Within PBEsol, cubic strontium bromide (SrBr<sub>2</sub>) [Fm-3m, No. 225] (at the lattice parameters of SrCl<sub>2</sub>) is found to have a theoretical direct gap E<sub>g</sub>,dir of 4.062 eV.